DFT results

alpha-quartz silicon dioxide, pair made of a hydrogen interstitial and nitrogen substituting for oxygen (H_i–N_O), charge +1, spin 1/2, about C1 symmetry, nucleus: O with 2 Si at 1.59 to 1.63 Å, 2.64 Å from the atom with the most spin
functional: DD-PBE0 on HSE06 geometries
isotropic ¹⁷O hyperfine coupling a: -9.64 MHz
axial ¹⁷O hyperfine coupling b (A∥ = a + 2b): -4.96 MHz
quadrupole coupling eQVzz/h of ¹⁷O: -5.22 MHz
net spin on the atom (in its Voronoi cell): 0.025 electrons

monoclinic HfO2 (P21/c), Fe on Hf's site, charge -1, spin 5/2, about C1 symmetry, nucleus: O with 1 Fe at 1.96 Å and 2 Hf at 2.02 to 2.11 Å, 1.96 Å from the atom with the most spin
functional: HSE06
isotropic ¹⁷O hyperfine coupling a: -14.4 MHz
axial ¹⁷O hyperfine coupling b (A∥ = a + 2b): -2.90 MHz
quadrupole coupling eQVzz/h of ¹⁷O: -1.60 MHz
field-gradient asymmetry η: 0.42
net spin on the atom (in its Voronoi cell): 0.142 electrons
net s spin on the atom (in its PAW sphere): 0.009 electrons

α-Al2O3 (R-3c), Ge on Al's site, charge 0, spin 1/2, about C3 symmetry, nucleus: O with 4 Al at 1.84 to 1.99 Å, 4.18 Å from the atom with the most spin, mean of 3 alike
functional: PBEsol on HSE06 geometries
remark: this charge is never the stable one
isotropic ¹⁷O hyperfine coupling a: -7.09 MHz
axial ¹⁷O hyperfine coupling b (A∥ = a + 2b): -0.92 MHz
quadrupole coupling eQVzz/h of ¹⁷O: 2.06 MHz
net spin on the atom (in its Voronoi cell): 0.006 electrons

IGZO (P2/m), pair made of a fluorine interstitial and a fluorine interstitial (F_i–F_i), Ga and Zn ordered in rows, charge -1, spin 1/2, about Cs symmetry, nucleus: O with 1 Ga at 1.97 Å and 3 In at 2.15 to 2.24 Å, 2.48 Å from the atom with the most spin, mean of 2 alike
functional: r²SCAN on HSE06 geometries
remark: this charge is never the stable one; in a test radical the isotropic part was over 25% off the all-electron value
isotropic ¹⁷O hyperfine coupling a: -9.74 MHz
axial ¹⁷O hyperfine coupling b (A∥ = a + 2b): -8.20 MHz

HZO (Pc), hafnium monovacancy (VHf), polar orthorhombic phase, Hf and Zr in alternate (001) planes, charge -1, spin 1/2, about C1 symmetry, nucleus: O with 1 O at 1.32 Å, 1 Hf at 2.26 Å and 1 Zr at 2.42 Å, 1.32 Å from the atom with the most spin
functional: PBEsol on HSE06 geometries
remark: the state is in doubt
isotropic ¹⁷O hyperfine coupling a: -22.3 MHz
axial ¹⁷O hyperfine coupling b (A∥ = a + 2b): -57.0 MHz
quadrupole coupling eQVzz/h of ¹⁷O: -13.3 MHz
net spin on the atom (in its Voronoi cell): 0.336 electrons